* C1 Cr4 O1 Zn2 (space group P-3m1, no. 164): PBEsol (remark: not the ground state; doubtful) elastic modulus C33 356.3 GPa, elastic modulus C44 125.9 GPa, Hill-averaged Poisson ratio 0.258, speed of sound (longitudinal, polycrystalline) 6.954 km s⁻¹, isotropic aggregate V_S 3.973 km s⁻¹, Debye temperature Θ_D from the average sound velocity 600.5 K
* As3 B6 P1 Sb2 (space group P3m1, no. 156): GAM average volume per atom 14.7 Å³ per atom
* Ge2 Ir1 (space group Fm-3m, no. 225): RPA@r²SCAN heat of formation -0.16 eV/atom
* Ag1 As1 C2 Mn4 (space group P-6m2, no. 187): HISS net magnetization 1.99 μB/atom
* Ta8 V1 (space group I4/mmm, no. 139): LDA DOS within ~0.2 eV of E_F 1.355 states/eV per atom
* Ir1 V2 (space group I4/mmm, no. 139): HSE12s theoretical E_gap 0.00 eV; vs expt.: Ir1 V2 (phase not stated): band gap = 0 eV (a metal, no gap)
* Br1 Cl4 In1 K4 (space group Cm, no. 8), +2.4% biaxial strain in the (001) plane: CHGNet 0.3.0 (machine-learned potential) total energy per atom referenced to zero strain 2.650 meV atom⁻¹, average in-plane stress (tensile positive) 0.503 GPa
* ordered AlP0.5As0.5 (space group P-4m2, no. 115), on the lattice of Ga2PAs: GLLB-SC theoretical lowest direct band-gap energy E_dir 2.518 eV